First-principles data

r2SCAN+rVV10 gives Mg,W-codoped polar orthorhombic ZrO2 (Pca2₁) with 3.12% Mg and 3.12% W on the cation sites (no applied stress, Zr30MgWO64 quasirandom supercell (one configuration), homogeneous reversal via polar-spacer layer interchange) a mean anion displacement relative to the cations of 0.561 angstrom and an effective charge of an anion over its travel of -1.98 e.
r2SCAN+rVV10 gives La,Ta-codoped polar orthorhombic Hf0.5Zr0.5O2 (Pca2₁) with 6.25% La and 6.25% Ta on the cation sites (biaxially strained (-2%) (001) film, single Hf14Zr14La2Ta2O64 SQS, coherent polarization reversal through the tetragonal structure) a mean anion displacement relative to the cations of 0.579 angstrom and an effective charge of an anion over its travel of -2.04 e.
r2SCAN+rVV10 predicts that wz-ZnO:Li,B with 8.33% Li and 8.33% B as percentages of all cation sites (zero pressure, single Zn40Li4B4O48 SQS realization, uniform (no nucleation or domain walls) switching through the layered hexagonal structure) has a mean anion displacement relative to the cations of 1.236 angstrom and an effective charge of an anion over its travel of -2.02 e.
r2SCAN+rVV10 predicts that polar o-Hf0.25Zr0.75O2 with 6.25% of the cations replaced by Gd and 1.56% of the O sites left vacant as compensation (zero stress, single Zr23Hf7Gd2O63 SQS, homogeneous polarization switching via the tetragonal phase) has a mean anion displacement relative to the cations of 0.532 angstrom and an effective charge of an anion over its travel of -1.97 e.